Simulation summary

At the HSE level, LiGaBr₃ [P2₁/m] shows a computed band-gap energy of 4.20 eV.
According to r²SCAN, SrNi₃ [R3̄m] has a ΔH_f of 0.05 eV atom⁻¹.